Simulation summary

Q: What does MACE-MPA-0 (machine-learned potential) give for tetragonal Sc3Pt2Ga (P4/mmm)?
A: The Hill shear modulus is 41.03 GPa, the aggregate Young's modulus Y (VRH) is 109.3 GPa, the c11 is 144.7 GPa, the c12 is 103.8 GPa, the c13 is 86.05 GPa and the c33 is 137.4 GPa.

Q: What does PET-OMat-S (machine-learned potential) give for tetragonal NaPbSb (P4/nmm)?
A: The Hill shear modulus is 2.66 GPa, the aggregate Young's modulus Y (VRH) is 7.66 GPa, the c11 is 23.55 GPa, the c12 is 17.57 GPa, the c13 is 20.50 GPa and the c33 is 34.41 GPa.